r2SCAN run on tetragonal Cu₂NiTi(001) surface (space group P4/nmm, tetragonal), 10.4 Å film finished: WF = 4.75 eV
rev-vdW-DF2 run on monoclinic NaAuO₂ (sodium aurate) (space group P2₁/m, monoclinic), point defect Li_Na, 1 in 8 (remark: doubtful: it includes the strain energy of another functional's geometry) finished: substitution energy = 0.07 eV
HSE06 run on hexagonal InCa₃N₃(0001) surface (space group P6₃/m, hexagonal), 10.0 Å film finished: calculated min. direct gap = 1.794 eV
r²SCAN+rVV10 run on monoclinic SnHfGe₂O₈ (space group C2/m, monoclinic), neutral point defect V_O (next to 1 Ge, 1 Hf and 1 Sn), 36-atom cell, from the pure elements (remark: doubtful: it includes the strain energy of another functional's geometry) finished: formation energy E_f = 4.83 eV
r²SCAN+D3(BJ) run on CrB-type YGe(110) surface, 11.8 Å film finished: WF = 2.34 eV
BEEF-vdW run on cubic Mo₂WNb (space group F4̄3m, cubic), point defect Ti_W, 1 in 8 finished: electronic density of states near the Fermi level (within about 0.4 eV) = 0.562 states/eV per atom
PET-OMat-S (machine-learned potential) run on orthorhombic Al₂Co₄RuSi₃ (space group Amm2, orthorhombic) finished: S-wave velocity of the polycrystalline material = 3.281 km/s, θ_D from the mean sound velocity = 486.2 K
SCAN run on V4Co4Si3Ge (space group P-43m) finished: calculated E_gap = 0.84 eV
r2SCAN run on Mg3Zn4O7 (space group C2/m), neutral Mg-on-Zn antisite (site 1 of 2), 42-atom cell, from the pure elements finished: formation energy E_f = -2.90 eV
PET-OMAD-S (machine-learned potential) run on monoclinic Nb₄Ti (space group C2/m, monoclinic) (remark: without LO-TO splitting) finished: highest phonon wavenumber at q = 0 (without LO–TO splitting) = 187 cm^-1
r2SCAN run on cubic AgIrSc₂ (space group Fm3̄m, cubic) finished: electronic density of states near the Fermi level (within about 0.2 eV) = 0.539 states/eV per atom, mean carrier speed at the Fermi energy = 5.176 10⁵ m/s
r²SCAN+D3(BJ) run on orthorhombic SnIn₂TeO₈(010) surface (space group Cmmm, orthorhombic), 3.5 Å film finished: IP = 6.77 eV
MACE-MPA-0 (machine-learned potential) run on CdHgS2 (space group R-3m) finished: V/N = 27.5 Å³/atom
LDA run on Ti4CrAlN2 (space group P-6m2), neutral Cr-on-Al antisite, 32-atom cell (remark: doubtful: the run may have ended in a false, metastable or unconverged electronic or spin state) finished: electronic density of states near the Fermi level (within about 0.4 eV) = 0.984 states/eV per atom, total spin magnetic moment of the cell = 0.000 μ_B, maximum spin magnetic moment on a single atom = 0.000 μ_B
TASK run on cubic Lu₂Sn₂O₇ (lutetium stannate) (space group Fd3̄m, cubic) finished: calculated E_gap = 4.41 eV
PBEsol run on MnFeSi (space group P-62m), (10-10) surface, 10.9 Å film finished: WF = 4.65 eV
PBEsol run on trigonal Ni₂Co₃Fe(112̄0) surface (space group P3m1, trigonal), 6.1 Å film finished: surface energy = 2.80 J m⁻²
DSH run on Cd4Zn2S5Te (space group P3m1), neutral Cd-on-Zn antisite (next to 4 S), 36-atom cell finished: calculated largest spacing between adjacent energy levels near the Fermi level = 1.562 eV, calculated energy separation between the highest filled and lowest empty states = 1.562 eV
r2SCAN run on tetragonal Cs₂GeCl₅Br (space group I4mm, tetragonal) finished: m_e* = 0.63 m₀
r2SCAN run on monoclinic NiZr₂Si₂ (space group C2/m, monoclinic), point defect Ge_Si (4-fold site), 1 in 12 finished: substitution energy = 0.38 eV
PET-OMat-S+D3(BJ) (machine-learned potential) run on ScGaAlN3 (space group Cmc21), Y substituting for Sc, 1 in 4 finished: substitution energy = 0.69 eV
PET-MAD-S 1.6 (machine-learned potential) run on orthorhombic Ag₆Au₂Sb(010) surface (space group Immm, orthorhombic), 13.0 Å film finished: surface energy = 0.97 J m⁻²
LDA run on orthorhombic Pb₂SeTe (space group Pmm2, orthorhombic), neutral point defect V_Se, 32-atom cell, from the pure elements finished: formation energy E_f = 2.24 eV
PET-MAD-S 1.6 (machine-learned potential) run on tetragonal Ta₂La₃N₆ (space group I4/mmm, tetragonal) finished: heat of formation = -1.67 eV per atom
rVV10 run on monoclinic Ga₂Te₃Se₂ (space group C2/m, monoclinic) finished: m_e* = 0.35 m₀
AM05 run on tetragonal SnHgNa₂Se₄(100) surface (space group I4̄, tetragonal), 10.1 Å film (remark: doubtful: it includes the strain energy of another functional's geometry) finished: surface energy = 0.22 J m⁻²
optB86b-vdW run on Ni3In (space group Pm-3m) finished: electronic density of states near the Fermi level (within about 0.4 eV) = 1.149 states/eV per atom, spin polarization ratio near the Fermi energy = -24.48 %, maximum spin magnetic moment on a single atom = 0.224 μ_B
B3PW91 run on K2NiF4-type dibarium stannate finished: calculated largest spacing between adjacent energy levels near the Fermi level = 4.636 eV, calculated energy separation between the highest filled and lowest empty states = 4.636 eV
PBEsol run on pyrite-type palladium diselenide, point defect Mg_Pd, 1 in 8 finished: substitution energy = -1.14 eV
BEEF-vdW run on orthorhombic LiMnPO₄ (lithium manganese(II) phosphate) (space group Cmcm, orthorhombic), point defect Al_Mn, 1 in 4 (remark: not the ground state; doubtful: it includes the strain energy of another functional's geometry) finished: substitution energy = -0.33 eV
PBEsol run on orthorhombic GaIn₃P₃Sb(010) surface (space group Amm2, orthorhombic), 16.7 Å film finished: calculated E_gap = 0.22 eV
r2SCAN run on Mn2Pt9Sn (space group P4/mmm), Ti substituting for Mn, 1 in 4 finished: cell length a = 3.954 Å, unit cell dimension c = 11.85 Å, average distance from the impurity site to the 12 nearest atoms = 2.762 Å, volume change per atom = 0.135 %